Computed values

Crystal, Symmetry, Theory, Remark, Energy of mixing from InGaO3 and ScGaO3 in the P63/mmc structure [meV/atom]
monoclinic Ga4 In3 O12 Sc1, "C2/m, No. 12", r2SCAN, -, 7.729
orthorhombic Ga2 In1 O6 Sc1, "Imm2, No. 44", HISS+SOC, doubtful: it includes the strain energy of another functional's geometry, 12.98